{"compound": "1T-SnSe₂", "system": "substitutional P impurity at the Se site, on 1 of 18 sublattice sites", "method": "MS-B86bl", "remark": "doubtful: it includes the strain energy of another functional's geometry", "substitution energy [eV]": 2.08}
{"compound": "RuPdAs", "space_group": "F-43m, #216", "system": "substitutional P impurity at the As site, on 1 of 16 sublattice sites", "method": "GGA-PBEsol", "substitution energy [eV]": -0.93}
{"compound": "MgLa₄Zn₃", "space_group": "Pmmm, #47", "system": "substitutional Hf impurity at the La site (next to 6 La, 2 Mg and 6 Zn), on 1 of 16 sublattice sites", "method": "HSE06 hybrid DFT", "substitution energy [eV]": 1.12}
{"compound": "sulphotsumoite (Bi₃Te₂S)", "system": "substitutional B impurity at the S site, on 1 of 6 sublattice sites", "method": "rVV10", "remark": "doubtful", "substitution energy [eV]": 4.33}
{"compound": "Ca₂PtPd", "space_group": "P4/mmm, #123", "system": "substitutional Zn impurity at the Pd site, on 1 of 8 sublattice sites", "method": "r2SCAN meta-GGA", "substitution energy [eV]": 0.74}
{"compound": "Sc₄C₂Bi", "space_group": "R-3m, #166", "system": "substitutional Pb impurity at the Bi site, on 1 of 4 sublattice sites", "method": "optB88-vdW", "remark": "doubtful: it includes the strain energy of another functional's geometry", "substitution energy [eV]": 0.10}
{"compound": "SrRuIr2Ga4", "space_group": "R-3m", "system": "Ca substituting for Sr, 1 in 4", "method": "GGA-PBEsol", "substitution energy [eV]": -0.03}
{"compound": "ZrTi₃V₂C₆", "space_group": "C2/m, #12", "system": "substitutional Fe impurity at the vanadium site, on 1 of 6 sublattice sites", "method": "PET-OMat-S (machine-learned potential)", "substitution energy [eV]": 2.68}
{"compound": "WAl₅", "space_group": "P6₃22, #182", "system": "substitutional Zn impurity at the W site, on 1 of 8 sublattice sites", "method": "r2SCAN meta-GGA", "remark": "doubtful", "substitution energy [eV]": 2.36}
{"compound": "Ba3SrNb2O9", "space_group": "P-3m1", "system": "Lu substituting for Ba (12-fold site), 1 in 9", "method": "mBEEF", "remark": "doubtful: it includes the strain energy of another functional's geometry", "substitution energy [eV]": 2.27}
{"compound": "Sb₂Se₃", "system": "substitutional S impurity at the Se site (site 1 of 2) in a sheet, on 1 of 18 sublattice sites", "method": "r2SCAN meta-GGA", "remark": "doubtful: it includes the strain energy of another functional's geometry", "substitution energy [eV]": -0.06}
{"compound": "chalcopyrite AgGaS₂", "space_group": "I-42d, #122", "system": "substitutional Nb impurity at the Ag site, on 1 of 8 sublattice sites", "method": "r²SCAN+rVV10", "remark": "doubtful: it includes the strain energy of another functional's geometry", "substitution energy [eV]": 2.15}
{"compound": "ζ-Cu₁₀Sn₃", "space_group": "P6₃/m, #176", "system": "substitutional Cd impurity at the Sn site, on 1 of 6 sublattice sites", "method": "HSE06 hybrid DFT", "remark": "doubtful: it includes the strain energy of another functional's geometry", "substitution energy [eV]": 0.07}
{"compound": "SrPt2CuGa", "space_group": "I-4m2", "system": "Ag substituting for Cu, 1 in 5", "method": "HSE06 hybrid DFT", "substitution energy [eV]": 0.39}
{"compound": "cubic BaSnO₃", "system": "substitutional Hf impurity at the Sn site, on 1 of 8 sublattice sites", "method": "PET-OMat-S+D3(BJ) (machine-learned potential)", "substitution energy [eV]": -6.07}
{"compound": "W₂S₃Se", "space_group": "P1, #1", "system": "substitutional Te impurity at the S site (site 2 of 3), on 1 of 18 sublattice sites", "method": "r²SCAN+rVV10+SOC", "remark": "doubtful: it includes the strain energy of another functional's geometry", "substitution energy [eV]": 1.52}